Formula & Space group & Case & Functional & Remark & Result \\
\hline
orthorhombic nickel trialuminide (NiAl3) & Pnma, #62 & cementite-type structure, axes c < a < b, in shear on (010) along [001], other stresses relaxed & r²SCAN & - & lowest phonon frequency (of the zone-centre optical modes, negative if imaginary, at 14% shear strain) 2.42 THz \\
cubic table salt (NaCl) & Fm-3m, #225 & in shear on (110) along [1-10], other stresses relaxed & r²SCAN & past the first instability in r2SCAN & lowest phonon frequency (over a small supercell's wavevectors without the translations, negative if imaginary, at 14.9% shear strain) -0.98 THz; lowest phonon frequency (over a small supercell's wavevectors without the translations, negative if imaginary, at 15.8% shear strain) -1.40 THz; lowest phonon frequency (over a small supercell's wavevectors without the translations, negative if imaginary, at 18.4% shear strain) -2.08 THz \\
cubic indium(III) arsenide (InAs) & F-43m, #216 & in uniaxial strain normal to (111), lateral lattice held & r²SCAN & - & lowest phonon frequency (over a small supercell's wavevectors without the translations, negative if imaginary, at 15% tensile strain) 1.37 THz \\
TiSi2 & Cmcm & C49 structure, axes a < c < b, in tension along [010], other stresses relaxed & r²SCAN & - & lowest phonon frequency (over a small supercell's wavevectors without the translations, negative if imaginary, at 22.5% tensile strain) 2.47 THz \\
tetragonal Al3Ru2 & I4/mmm, #139 & Os2Al3-type structure, in tension along [110], other stresses relaxed & r²SCAN & past the first instability in r2SCAN & lowest phonon frequency (over a small supercell's wavevectors without the translations, negative if imaginary, at 10% tensile strain) -0.40 THz; lowest phonon frequency (over a small supercell's wavevectors without the translations, negative if imaginary, at 12.5% tensile strain) -1.05 THz; lowest phonon frequency (over a small supercell's wavevectors without the translations, negative if imaginary, at 20% tensile strain) -3.65 THz \\
hexagonal boron nitride (BN) & P63mc, #186 & wurtzite structure, in tension along [0001], other stresses relaxed & r²SCAN & - & lowest phonon frequency (over a small supercell's wavevectors without the translations, negative if imaginary, at 7.5% tensile strain) 9.71 THz \\
hexagonal tantalum mononitride (TaN) & P-62m, #189 & ε-phase structure, in tension along [0001], other stresses relaxed & r²SCAN & past the first instability in r2SCAN & lowest phonon frequency (over a small supercell's wavevectors without the translations, negative if imaginary, at 20% tensile strain) -4.59 THz; lowest phonon frequency (over a small supercell's wavevectors without the translations, negative if imaginary, at 22.5% tensile strain) -7.20 THz; lowest phonon frequency (over a small supercell's wavevectors without the translations, negative if imaginary, at 25% tensile strain) -9.19 THz; lowest phonon frequency (over a small supercell's wavevectors without the translations, negative if imaginary, at 27.5% tensile strain) -10.85 THz \\
hexagonal vanadium aluminum carbide (V2AlC) & P63/mmc, #194 & MAX-phase structure, in tension along [0001], other stresses relaxed & r²SCAN & - & lowest phonon frequency (over a small supercell's wavevectors without the translations, negative if imaginary, at 17.5% tensile strain) 1.65 THz \\
cubic ruthenium metal (Ru) & Fm-3m, #225 & in shear on (111) along [-1-12], other stresses relaxed & r²SCAN & - & lowest phonon frequency (over a small supercell's wavevectors without the translations, negative if imaginary, at 7% shear strain) 2.67 THz \\
hexagonal beryllia (BeO) & P63mc, #186 & wurtzite structure, in shear on (10-10) along [-12-10], other stresses relaxed & r²SCAN & - & lowest phonon frequency (over a small supercell's wavevectors without the translations, negative if imaginary, at 24.5% shear strain) 6.31 THz \\
cubic gallium(III) phosphide (GaP) & F-43m, #216 & in shear on (111) along [-1-12], other stresses relaxed & r²SCAN & - & lowest phonon frequency (over a small supercell's wavevectors without the translations, negative if imaginary, at 28% shear strain) 1.81 THz \\
cubic barium fluoride (BaF2) & Fm-3m, #225 & fluorite-type structure, in shear on (001) along [110], other stresses relaxed & r²SCAN & past the first instability in r2SCAN & lowest phonon frequency (over a small supercell's wavevectors without the translations, negative if imaginary, at 24.5% shear strain) -0.76 THz \\
hexagonal cobalt (Co) & P63/mmc, #194 & in tension along [10-10], other stresses relaxed & PBEsol & past the first instability in PBEsol & lowest phonon frequency (over a small supercell's wavevectors without the translations, negative if imaginary, at 12.5% tensile strain) 2.63 THz; lowest phonon frequency (over a small supercell's wavevectors without the translations, negative if imaginary, at 15% tensile strain) 2.18 THz; lowest phonon frequency (over a small supercell's wavevectors without the translations, negative if imaginary, at 17.5% tensile strain) 1.69 THz \\